DFT results

With r²SCAN+rVV10, we obtain for Zn3TeSe2O4 (P1, #1) (no spin) a crystallographic density Dx of 5.29 g/cc and a cohesive energy of 3.56 eV per atom.

With r²SCAN+rVV10, we obtain for Ti3ScSb4 (P63/mmc, #194) (remark: the magnetic order is undecided) a highest magnetic moment on any atom of 0.26 μB, a magnetization of 0.00 T, a magnitude of the spin polarization at the Fermi level of 0.00 % and an energy gain of the FM state over the most stable alternative spin configuration of -2 meV per magnetic atom.